Q: What does r2SCAN give for Mg diffusion along the coincidence interface of Cu(111) with N-terminated WC-type TaN(0001) (matched at 4:3 surface cells, rotated by 30°, TaN strained by -0.6% and -0.6%) (remark: this method missed its lab check; an idealized interface)?
A: The vacancy-mediated migration barrier of substitutional Mg on Cu sites along [1̄01], as an Mg–vacancy pair is 0.73 eV and the vacancy-mediated migration barrier of substitutional Mg on Cu sites along [12̄1], as an Mg–vacancy pair is 0.73 eV.